First-principles data

r2SCAN on r2SCAN+rVV10 geometries predicts that a surface O atom (bonded to Si, and to O of the adsorbate; 5.5 Å below the adsorbate-free surface's top heavy atom) beside adsorbed atomic O on α-cristobalite SiO2(101) with 2.4 OSiMe3 and 2.4 OH per nm² (coverage 0.61 per nm²) (remark: one of several forms of this termination; at best metastable, as a reacted form is lower; a bond of the surface opens; less sure, as electrons probably drifted into a level that the hole pulls down) has a Bader charge of O with the core hole (hole charge included) of -0.49 e.
r2SCAN on r2SCAN+rVV10 geometries gives a surface O atom (bonded to 2 H and Hf; donating an H bond to O; 0.4 Å above the adsorbate-free surface's top heavy atom) beside reacted CF3COOH (split into C2F3O2 (on Hf) and H (on O)) on hydroxylated monoclinic HfO2 (-111) facet with 2.3 terminal OH and 2.3 μ-OH groups per nm² (coverage 0.76 per nm²) (remark: other products may be lower) a Bader charge on O in the ground state of -1.32 e and a Bader charge of O with the core hole (hole charge included) of -0.98 e.